{"compound": "NiCu5", "space_group": "Cmmm", "system": "(010) surface, 15.9 Å film", "method": "DFT-PBEsol", "average nearest-neighbor distance ⟨dNN⟩ [Å]": 2.480, "geometric slab thickness excluding atomic radii [Å]": 14.09, "closest atom–atom distance [Å]": 2.452}
{"compound": "Mn1 Mo1", "space_group": "Cmmm", "system": "(100)-oriented surface, 6.2 Å thick", "method": "DFT-PBE", "average nearest-neighbor distance ⟨dNN⟩ [Å]": 2.540, "geometric slab thickness excluding atomic radii [Å]": 4.944, "closest atom–atom distance [Å]": 2.478}
{"compound": "Al1 In1 N3 Sc1", "space_group": "P3m1", "system": "(11-20)-oriented surface, 4.7 Å thick", "method": "DFT-PBEsol", "average nearest-neighbor distance ⟨dNN⟩ [Å]": 2.085, "geometric slab thickness excluding atomic radii [Å]": 3.429, "closest atom–atom distance [Å]": 1.946}
{"compound": "Co1 Ni1 Si4", "space_group": "R-3m", "system": "(11-20)-oriented surface, 3.8 Å thick", "method": "DFT-r2SCAN", "average nearest-neighbor distance ⟨dNN⟩ [Å]": 2.275, "geometric slab thickness excluding atomic radii [Å]": 2.075, "closest atom–atom distance [Å]": 2.262}